{"formula": "orthorhombic Sn3Cd2Ba3 (010) surface", "sg": "No. 63", "xc": "RPBE", "adsorption energy of H by RPBE [eV]": 0.13}
{"formula": "Zr2Ru5Si3", "sg": "Cmc21", "xc": "r2SCAN", "volume [Å³ per atom]": 14.8}
{"formula": "CaY2O4", "sg": "Fd-3m", "xc": "HSE06 with spin-orbit coupling where it matters, at 300 K", "density-of-states mass of the electrons in HSE06 [mₑ]": 0.52}
{"formula": "tetragonal ordered BaHf0.25Ti0.75O3", "sg": "No. 107", "xc": "HSE06", "theoretical band gap with spin-orbit coupling [eV]": 3.59}
{"formula": "Tb5CoBi2", "sg": "Pnma", "xc": "r2SCAN", "elongation of the equilibrium shape": 1.06, "flatness of the equilibrium shape": 1.127, "share of the equilibrium shape on its main form of face [%]": 18, "mean surface energy of the equilibrium shape [J/m²]": 0.89, "formation energy of a 5 nm particle [eV per atom]": -0.459, "sphericity of the equilibrium shape": 0.95}
{"formula": "monoclinic ZrMnCa2O6", "sg": "No. 14", "case": "ion: Cu, by: interstitial, directions: 1", "xc": "a search for hops corrected in HSE06 (with a learned potential, which alone relaxed some or all structures)", "migration barrier for interstitial Cu along the easiest path, by HSE06 [eV]": 0.83}
{"formula": "orthorhombic Hf3AsN", "sg": "No. 63", "xc": "r2SCAN", "net moment [μB per atom]": 0.00}
{"formula": "Cr2B", "sg": "I4/mcm", "case": "(112) surface, no spin", "xc": "r2SCAN", "surface energy [J/m²]": 3.79}
{"formula": "Fe3Rh4Si", "sg": "I4/mmm", "case": "(100) surface, slab: large", "xc": "RPBE", "adsorption energy of O by RPBE [eV]": -0.038}
{"formula": "B2 MnNi", "sg": "Pm-3m", "case": "(110) surface", "xc": "r2SCAN", "remark": "on (110), C next to Mn, H to Mn and Ni", "barrier to splitting adsorbed CH4 in r2SCAN [eV]": 1.02, "barrier to splitting gaseous CH4 in r2SCAN [eV]": 0.955, "transition-state energy for splitting CH4 in r2SCAN [eV]": 0.95}
{"formula": "monoclinic GaSr2SbO6 (11-1) surface", "sg": "No. 12", "xc": "HSE06, as a correction to r²SCAN+rVV10", "remark": "from the mean of two faces 2.1 eV apart; about 2.1 eV more on a face of like energy", "ionisation energy by HSE06 [eV]": 5.97, "electron affinity by HSE06 [eV]": 2.66}
{"formula": "cubic Hf3ScO (111) surface", "sg": "No. 221", "xc": "r2SCAN", "work function [eV]": 4.13}